Simulation summary

r2SCAN+rVV10 run on α-cristobalite SiO2(101) with 4.9 single silanols per nm², reaction O-H* + Ti(C5Me5)(OMe)3 → O-Ti(OMe)3* + C5Me5H (first ligand exchange), 1.63 nm² cell (remark: not checked against measurements) finished: ΔE_ads of the pre-reaction complex (negative when bound) = -1.34 eV, reaction energy with reactants and products at infinite separation = -0.66 eV, energy of the separated products relative to the separated reactants for the best site identified = -0.77 eV, relative energy of the adsorbed product state before desorption (separated reactants = 0) = -0.83 eV, energy change on desorption of the product molecule (adsorbed → gas) = 0.18 eV
r2SCAN run on C (Fd-3m, #227), Au at a substitutional site, M_tot = 1 μ_B at q = +2, M_tot = 2 μ_B at q = +1 (remark: the spin is unsure; such energies were too low in their lab check) finished: vertical luminescence energy for conduction-band electron capture, initial defect charge +2 = 3.94 eV, vertical absorption energy for exciting a valence band electron to the defect at charge +2 = 0.42 eV
DD-r2SCAN run on monoclinic O2Zr, pair made of Ta on the Zr site and Si on the Zr site, charge-state-specific ground-state geometry (remark: not checked against measurements) finished: lowest eigenvalue of the elastic dipole tensor in charge state -1, with the Fermi level at the VBM (positive for lattice expansion) = -7.3 eV, median eigenvalue of Pij for q = -1 and EF = Ev (positive = lattice expansion) = 5.5 eV, largest principal value of the elastic dipole tensor in charge state -1 with the Fermi level at the VBM (positive for lattice expansion) = 9.4 eV
HSE06 run on interstitial H near the interface of pseudomorphic Ge on Si(001), 0.0 Å into the Si from interface 1, bonded to 1 Ge + 1 Si at charge +1, bonded to 1 Si at charge -1 (remark: one site in one model) finished: total spin magnetic moment (q = -1) = 0.00 Bohr magnetons, closest-neighbor bond length of the H atom, to Si, charge state -1 = 1.641 angstrom, IAO partial charge on H (charge state -1) = -0.23 e
r2SCAN run on fluorinated bixbyite In2O3(111), with 10.1 F per nm², recoil ejection of F from the surface, momentum imparted along the outward normal to the topmost atom, F, held to the surface by 1 F-In bond, 1.78 nm² surface cell at 0 K (remark: not checked against measurements) finished: E_removal (neutral F to infinite separation, unrelaxed) = 4.31 eV
PBEsol on r2SCAN geometries run on NTa (P-6m2, #187), vacancy-assisted Ge migration, N-site substitutional–vacancy pair, vacancy also on the N site (remark: not checked against measurements; may not be converged with the cell's size) finished: solute–vacancy binding energy (positive = attractive) = 0.49 eV
LAK on r2SCAN geometries run on silicon-doped cubic BN (space group F-43m), 3.12% B-site substitution, 2.7×10²¹ cm⁻³, periodically doped with neutral impurities, r2SCAN cell parameters from before doping, excluding SOC (remark: not checked against measurements) finished: calculated band gap Eg of the undoped host = 5.528 eV
optB88-vdW//rev-vdW-DF2 run on the reaction Si2H6* → 2 SiH3* on Si-terminated tetragonal MoSi2(112) precovered with 16.9 F per nm², 1.24 nm² cell (remark: the same calculation in rev-vdW-DF2 missed its lab check on clean surfaces' barriers; the surface itself rearranges; the layer rearranges into a higher form than its reference, and a lower one may exist; the layer has a lower arrangement that the search missed; may include a further rebuilding of the surface; only an estimate, as no saddle converged) finished: reverse activation barrier from the separately adsorbed products = 2.91 eV
rev-vdW-DF2 with HSE06 band edges run on hexagonal La2O3 (P-3m1, #164), B on the La site, using elemental reference phases for the atomic chemical potentials (remark: not checked against measurements) finished: midgap formation energy = 4.06 eV, lowest-formation-energy charge state at midgap = 0.00 e
LAK on r2SCAN geometries run on InGaZnO4 in the amorphous state, O atom (bonded to 1 In and 2 Ga; 2.56 Å from the defect) at an O vacancy holding one H (charge -1; as H on metal; the missing O was bonded to 1 In, 1 Ga and 1 Zn; nearest metals Ga at 1.7 Å, Zn at 1.7 Å, In at 2.4 Å, Ga at 2.6 Å and In at 2.9 Å) (remark: such values missed their lab check; a learned potential made the glass; it may ionize in a larger cell; metals trap two of the electrons, and in HSE06 such forms are almost never as stable as charge +1) finished: ¹⁷O quadrupolar coupling constant C_Q = 5.18 MHz
r2SCAN run on amorphous oxide of Ga and Zn in the atomic ratio 2:1, Zn atom (neighbours O at 1.89, 1.93 and 1.96 Å; nearest metal Zn at 2.90 Å; 2.07 Å from the defect) at an O vacancy (charge +1; the missing O was bonded to 2 Ga and 1 Zn; nearest metals Ga at 1.7 Å, Ga at 1.7 Å, Zn at 2.1 Å, Zn at 3.6 Å and Zn at 3.8 Å) (remark: not checked against measurements; a learned potential made the glass; the isotropic part lacks core polarization; this form is never the stable one in HSE06) finished: Fermi contact term a_iso for ⁶⁷Zn = -6.0 MHz, smallest-magnitude ⁶⁷Zn A-tensor principal component = 0.1 MHz, zinc-67 principal hyperfine parameter A of intermediate magnitude = -8.1 MHz, principal ⁶⁷Zn HFCC (largest in magnitude) = -10.1 MHz
r2SCAN ΔSCF on r2SCAN+rVV10 geometries run on adsorbate-free wurtzite-type ZnO(10-10), Mo atom (bonded to 2 O and 2 Cl, and to O of the surface) of intact adsorbed MoO2Cl2, θ = 0.75 nm⁻² (remark: not checked against measurements; partly dissociated, with a bond stretched by over 18%; at best metastable, as a reacted form is lower; less sure, as electrons probably drifted into a level that the hole pulls down; less sure for a transition metal in a compound) finished: Mo 3d5/2 core-level shift (CLS) referenced to Mo with 2 O and 2 Cl neighbors in the free MoO2Cl2 molecule = -2.02 eV, final-state contribution to the Mo 3d5/2 core-level shift relative to Mo bonded to 2 O and 2 Cl in gas-phase MoO2Cl2 = -1.96 eV
ωB97M-V/SMD//B3LYP-D4 run on transition state 2 along the aqueous HF + HCl pathway cleaving Si-N in Si(NH2)2(OH)-N(SiH3)2, a cluster representing silicon nitride, 3 further explicit waters, etchant at 1 mol/L, its parts already together, associative path; at this point: H transfer finished: Wiberg index of the scissile Si–N bond to the leaving group = 0.69, central Si atomic charge (IAO) = 1.82 e, intrinsic atomic orbital (IAO) charge of the departing nitrogen = -1.34 e
rev-vdW-DF2 run on reaction Cu(hfac)2* → Cu(hfac)* + hfac* on Al-terminated θ-CuAl2(001) precovered with 10.9 H per nm², 1.83 nm² cell, hfac: hexafluoroacetylacetonate (remark: this method missed its lab check on clean surfaces' barriers; the saddle has no imaginary mode on a rigid slab; the surface itself rearranges; the layer rearranges into a higher form than its reference, and a lower one may exist) finished: transition-state energy referenced to the vapor-phase reactant = -4.73 eV, TS energy shift, covered minus clean surface, gas-referenced = 1.08 eV
TASK run on gallium dangling bond back-bonded to three N atoms with an F atom added, near the interface of Si3N4 on GaN(1-100), within GaN, 0.6 Å from interface no. 1 (remark: one site in one model; one charge is only metastable; a lower structure may be missing; the passivant also bonds to other atoms; involves a charge at which the stack's own anions bond to each other; the carrier is trapped on other atoms nearby; the same calculation in HSE06 missed its lab check) finished: defect transition level (+2/+1) above EV of GaN = -0.20 eV
r2SCAN run on ZrO2 in the tetragonal P42/nmc structure with Pr replacing 18.8% of the cations, charge-balanced by vacancies on 4.69% of the O sites, 0 GPa, Zr26Pr6O61 quasirandom supercell, single configuration (remark: not checked against measurements; the tetragonal cell is distorted, and is tetragonal only on average; nearer to cubic than to tetragonal) finished: pseudocubic short-axis length = 5.198 angstrom, intermediate-length cell edge in the pseudocubic setting = 5.208 angstrom, max(apc, bpc, cpc) = 5.226 angstrom
r2SCAN on HSE06 geometries run on zincblende GaP (F-43m, #216), Hf on the Ga site, charge -1, spin 1, about C3v symmetry, nucleus: Ga with 4 P at 2.34 to 2.37 Å, 3.88 Å from the atom with the most spin, mean of 3 alike finished: atomic spin population (Voronoi partitioning) = 0.022 electrons
r2SCAN+rVV10//rev-vdW-DF2 run on the reaction SiH2F2* → SiH2F* + F* on Si/Ti-terminated Ti5Si3(0001) (remark: not checked against measurements; run without spin, with rev-vdW-DF2's change with spin added; the program warned about an electronic state) finished: surface reaction energy ΔE, each adsorbate in its own cell = -1.01 eV
PBEsol ΔSCF on r2SCAN+rVV10 geometries run on clean C54 TiSi2(001) surface, surface Ti atom (bonded to 8 Si, and to N of the adsorbate; 0.1 Å above the adsorbate-free surface's top heavy atom; one of 2 alike) beside intact adsorbed Ti(NMe2)4, θ = 0.64 nm⁻² (remark: its lab check passed, but had no case like this; the thin slab distorts; the surface is metastable, as it has a lower form; partly dissociated, with a bond stretched by over 18%) finished: Ti 2p3/2 CLS relative to the substrate component = 0.76 eV
rev-vdW-DF2 run on the reaction Mo((CH3)3CN)2(N(CH3)2)2* → Mo(CH3C(CH2)(CH3)N)((CH3)3CN)(N(CH3)2)2* + H* on Mo(321) precovered with 5.4 Si per nm², 1.67 nm² cell finished: carbon-hydrogen distance in the activated complex (bond being broken) = 1.55 angstrom, abs(ν_imag) at the TS, rigid slab = 993 1/cm, net atomic Bader charges summed over the adsorbate in the transition state = -1.04 e, ZPE correction to the forward barrier = -0.21 eV
r2SCAN with HSE06 band edges run on luzonite AlAs4Ga3 (P-43m, #215), Gd on the Al site, alloy with ordered site occupancies, growth conditions best suited to forming the defect, μ_Gd − μ_Gd(elemental) = -3.61 eV, μ_Al − μ_Al(elemental) = -1.25 eV (remark: the guest's 4f shell is frozen; not checked against measurements) finished: defect formation energy ΔHD,q (q = +1, EF = EV) = 2.79 eV, defect formation energy ΔHD,q (q = 0, EF = EV) = 2.45 eV, defect formation energy ΔHD,q (q = -1, EF = EV) = 4.84 eV, midgap formation energy = 2.45 eV
PBEsol on HSE06 geometries run on sinoite (N2OSi2), Cr on the Si site, charge -2, spin 2, about C1 symmetry, nucleus: Cr with 1 O at 1.90 Å and 3 N at 1.97 to 2.10 Å, part of the defect and with the most spin (remark: transition-metal guests' couplings missed their lab check; the orbital term is left out, and may be large) finished: Fermi contact hyperfine coupling of ⁵³Cr = 19.6 MHz, ⁵³Cr dipolar hyperfine coupling A_dip (A∥ = A_iso + 2A_dip) = -4.59 MHz
HSE06 run on wurtzite GaN, pair made of a native Ga interstitial and In on the Ga site, charge-state-specific ground-state geometry (remark: not checked against measurements) finished: relaxation volume ΔV_rel of the +3 charge state, Fermi energy at the valence band edge = 22.2 Å3, relaxation volume in charge state +3 with the Fermi level at the conduction band minimum = 40.5 Å3, strain derivative of the defect formation energy, dE_f/dε, for biaxial tension in the (001) plane, q = +3, EF at the VBM = -510 meV/%, strain derivative of the defect formation energy for uniaxial stress along [100] (tensile strain positive), charge state +3, EF at the VBM, minimum over defect orientations = -188 meV/%, strain coefficient of the formation energy (tension positive) for uniaxial loading along [100] with free lateral relaxation, most positive over orientations, charge +3, Fermi level at EV = -166 meV/%
r2SCAN ΔSCF on r2SCAN+rVV10 geometries run on hydroxylated monoclinic HfO2(001), with 7.6 bridging OH per nm², C atom (in C4HF6; bonded to 2 F and C) of reacted hexafluorobutadiene (turned into C4HF6 (with H from the slab, on Hf and O)), coverage 0.95 per nm² (remark: not checked against measurements; other products may be lower; less sure, as electrons probably drifted into a level that the hole pulls down) finished: C 1s core-level shift (CLS) from the line of C with bonds to 2 F and to C in gas-phase C4F6 = -0.68 eV, relaxation contribution to the C 1s chemical shift, referenced to carbon bonded to 2 F and one C in the free C4F6 molecule = -0.90 eV